DFT results

* N$_2$O on EtCp-precovered Mo(110) (2.3 EtCp/nm²), 1.75 nm² cell: RPBE//rev-vdW-DF2 (remark: the same calculation in rev-vdW-DF2 missed its lab check on clean surfaces; an adsorbed state may be short-lived; it may split as it lands) adsorption energy E$_{ads}$ (negative = bound) -1.70 eV
* Si at the Σ13 (431)[$\bar{1}$11] symmetric tilt grain boundary in fcc Cu, one solute atom per 0.98 nm²: r²SCAN (remark: not checked against measurements) FS segregation energy with the solute in its most stable site on either fracture surface, substitutional site in bulk Cu as zero (negative = bound) -0.48 eV